Simulation summary

DFT (r2SCAN) predicts that a dilute As impurity in cubic CrGe (P2_13, no. 198) (remark: it replaces Ge; with a chemical potential of 0.0 eV for the replaced atom) has a solution energy referenced to the solute's elemental chemical potential of -0.18 eV.
DFT (r2SCAN) gives a dilute Mg impurity in A15 Mo3Ge (Pm-3n, no. 223) (remark: it replaces Ge; with a chemical potential of -0.62 eV for the replaced atom) a solution energy referenced to the solute's elemental chemical potential of 0.64 eV.
r²SCAN+rVV10 gives a dilute Si solute in 1T-TiTe2 (P-3m1) (remark: it replaces Ti; with a chemical potential of -2.49 eV for the replaced atom) a solution energy referenced to the solute's elemental chemical potential of 0.45 eV.
DFT (r2SCAN) gives a dilute Se impurity in beta-Ta2N (remark: it replaces Ta; with a chemical potential of -0.39 eV for the replaced atom) a solution energy referenced to the solute's elemental chemical potential of 2.80 eV.